DFT results

Formula & Symmetry & Functional & Lattice constant a [Å] & Unit-cell parameter b [Å] & c-axis lattice parameter [Å] \\
\hline
CoCs$_2$O$_3$Sn & Pnma, orthorhombic & PBE+U & 12.83 & 6.367 & 9.112 \\